Simulation summary

At the WC level, omega-phase Ti shows a density of states within about 0.4 eV of the Fermi level of 1.197 states/eV per atom. At the DFT (r2SCAN) level, Hf1 In6 Zr5 (#71) shows a density of states within about 0.4 eV of the Fermi level of 0.603 states/eV per atom. According to hybrid DFT (HSE06), Al2 Cu4 Ni1 (#8) has a theoretical band gap of 0.0 eV. According to hybrid DFT (HSE06), a Sn2 V1(0001) slab (#181) (4.9-Å-thick slab) has a work function of 4.2 eV.